DFT results

With DFT (r2SCAN), we obtain for Mg2Zn3Se5 [R3m] an E_form of -1.1 eV per atom.
With linear response in PBEsol, we obtain for Pd2CuH2 [I4/mmm] an electron-phonon coupling parameter λel-ph of 0.40.
Calculations on Heusler Ru2TiAl [Fm-3m, cubic] with phonons alone in PBEsol, at 300 K yield an electron MFP at 300 K of 4.2 nm.
With DFT (r2SCAN), we obtain for hexagonal Au1 Ge1 Sc1 [P6_3mc, hexagonal] an E_form of -0.8 eV per atom.
Calculations on SrTl [Pm-3m] with DFT (r2SCAN) yield a calculated density of 7.22 g/cc, an E_compound − E_competing phases of -59 meV/atom, a cohesive energy (E_coh) of 2.46 eV per atom and a density of states at the Fermi energy of 0.52 per eV per atom.
With a sum over the Fermi surface (r2SCAN on LDA's structure, without spin-orbit coupling), we obtain for orthorhombic Au3 K2 Tl1 [Pmma, orthorhombic] an average plasma frequency of 2.19 eV, a lowest plasma frequency ωp along any direction of 1.90 eV, a maximum directional plasma frequency ωp,max of 2.67 eV, a Fermi velocity (RMS average) of 7.36 10⁵ m/s, a resistivity scaling figure of merit ρ0 × λ of 78.2 10⁻¹⁶ Ω m² and a resistivity–mean free path product along the most favorable axis of 57.0 10⁻¹⁶ Ω m².
Calculations on orthorhombic B2 Pr1 Ru2 [Fddd, orthorhombic] with PBEsol, Reuss's bound at 300 K yield a bulk modulus in the Reuss approximation at 300 K calculated with the PBEsol functional of 181 GPa.
With r2SCAN+rVV10, we obtain for orthorhombic Br1 I1 Sn1 [Pnma, orthorhombic] a calculated density of 5.27 g/cc, an E_compound − E_competing phases of -12 meV/atom and a cohesive energy (E_coh) of 2.82 eV per atom.